formula & symmetry & case & method & remark & result \\
\hline
RuO(acac) adsorbed on Ru(10-11) & - & acac: acetylacetonate & r²SCAN+rVV10//rev-vdW-DF2 & the same calculation in rev-vdW-DF2 missed its lab check & E_form using solid Ru and CH₄, H₂O and H₂ gases as references 3.85 eV \\
N_O defect in a-In-Ga-Zn-O with a cation ratio of In:Ga:Zn = 2:1:1 & - & O site originally coordinated by Zn (1.94 Å) and three In (2.12, 2.14, 2.19 Å), EF at the CBM, referenced to ½N₂ and ½O₂ & HISS & a learned potential made the glass; not checked against measurements, and a related check on crystals missed; a single hole may be bound too weakly; one site in one model & formation energy in charge state 0 5.31 eV \\
Ru(PF₃)₃ on Ru/Si-terminated RuSi(110) (CsCl prototype) & - & - & RPBE//rev-vdW-DF2 & the same calculation in rev-vdW-DF2 missed its lab check & E_form using solid Ru and HF, PH₃ and H₂ gases as references -4.81 eV \\
V₂AlC & P6₃/mmc, no. 194 & neutral Al vacancy & RPBE on r²SCAN geometries & not checked against measurements & E_form vs. elemental bulk Al 2.66 eV \\